{"compound": "SrCaN", "space_group": "P2/m", "system": "1/1 superlattice", "method": "r2SCAN+D3(BJ)", "remark": "doubtful: it includes the strain energy of another functional's geometry", "formation energy [eV per atom]": -0.8}
{"compound": "ScGe₂SbS₅", "system": "sheet", "method": "rVV10", "formation energy [eV per atom]": -0.8}
{"compound": "Ni₂SnBi", "space_group": "P3̄m1", "system": "4/4 superlattice", "method": "optB88-vdW", "remark": "doubtful: it includes the strain energy of another functional's geometry", "formation energy [eV per atom]": -0.1}
{"compound": "LaYGe4", "space_group": "P6/mmm", "system": "1 + 1 superlattice", "method": "PET-OMat-S (machine-learned potential)", "formation energy [eV per atom]": -0.6}